First-principles data

Formula; Symmetry; System; Method; Magnetic moment per atom [μB per atom]
Mn2Ni4Zn3; C2/m; (001) surface, 22.1 Å film; HISS; 1.09
MnRhP; #62; (010) surface, 7.2 Å thick; GGA-PBEsol; 1.03
CoGaGe; #129; (100) surface, 9.8 Å thick; LDA; 0.00
Hf₂VS₃Se₃; #8; sheet, 1 ML; r2SCAN+D3(BJ); 0.12